First-principles data

HSE06 on r2SCAN geometries run on a-InGaO (In:Ga = 2:1), In atom (bonded to 6 O; 3.40 Å from the defect) at an O vacancy holding one H (charge -1; as H on metal; the missing O was bonded to 2 In and 1 Ga; nearest metals In at 1.9 Å, In at 2.0 Å, Ga at 2.8 Å, In at 3.4 Å and In at 3.4 Å) (remark: such values missed their lab check, which had only other elements; a learned potential made the glass; it may ionize in a larger cell; metals trap two of the electrons, and in HSE06 such forms are almost never as stable as charge +1; includes a lasting rearrangement of the glass; the sign means little, as η is near 1) finished: ¹¹⁵In quadrupole coupling C_Q (eQV_zz/h) = -317 MHz
DFT (r2SCAN) run on a-InZnO (In:Zn = 5:1), In atom (bonded to 6 O; 3.59 Å from the defect) at an O vacancy holding one H (charge -1; as H on metal; the missing O was bonded to 4 In; nearest metals In at 1.7 Å, In at 2.4 Å, In at 2.4 Å, In at 2.8 Å and Zn at 3.4 Å) (remark: such values missed their lab check, which had only other elements; a learned potential made the glass; metals trap two of the electrons, and in HSE06 such forms are almost never as stable as charge +1) finished: ¹¹⁵In quadrupole coupling C_Q (eQV_zz/h) = 146 MHz, η_Q = 0.55
DFT (r2SCAN) run on amorphous In-Zn oxide (In:Zn = 2:1), In atom (bonded to 6 O; 2.68 Å from the defect) at interstitial H (charge +1; as a hydroxyl; nearest metals In at 2.6 Å, In at 2.7 Å, In at 3.0 Å, In at 3.1 Å and In at 3.1 Å) (remark: such values missed their lab check, which had only other elements; a learned potential made the glass; includes a lasting rearrangement of the glass; the sign means little, as η is near 1) finished: ¹¹⁵In quadrupole coupling C_Q (eQV_zz/h) = 253 MHz, η_Q = 0.91
HSE06 on r2SCAN geometries run on a-InGaZnO (In:Ga:Zn = 3:1:1), In atom (bonded to 6 O at 2.10 to 2.35 Å), quenched structure 8, no defects (remark: such values missed their lab check, which had only other elements; a learned potential made the glass) finished: ¹¹⁵In quadrupole coupling C_Q (eQV_zz/h) = -208 MHz
HSE06 on r2SCAN geometries run on amorphous In-Ga oxide (In:Ga = 3:1), In atom (bonded to 6 O; 3.50 Å from the defect) at an O vacancy (charge 0; the missing O was bonded to 4 In; nearest metals In at 1.8 Å, In at 2.0 Å, In at 2.4 Å, In at 2.6 Å and In at 3.3 Å) (remark: such values missed their lab check, which had only other elements; a learned potential made the glass; it may ionize in a larger cell) finished: ¹¹⁵In quadrupole coupling C_Q (eQV_zz/h) = -154 MHz